First-principles data

| Crystal | Space group | Functional | Remark | Electron effective mass m* [m_e] |
|---|---|---|---|---|
| rhombohedral ordered Ga0.8Al0.2P0.4As0.6 | No. 160 | LDA | - | 0.08 |
| rock-salt lithium bromide | No. 225 | PBEsol | - | 0.34 |
| SnGeBi4Te8 | C2/m | PW91 | - | 0.12 |
| Sr2PbBaHF7 | Pm | PBEsol | - | 0.95 |
| hexagonal boron nitride (BN) | No. 187 | GLLB-SC | - | 0.82 |
| K5Ba2Sb3 | I4/mmm | PBEsol | - | 0.18 |
| triclinic ordered LiAl0.75Ga0.25O2 | No. 1 | PBEsol | - | 0.46 |
| monoclinic InGaScY3N6 | No. 8 | PBEsol | doubtful | 0.41 |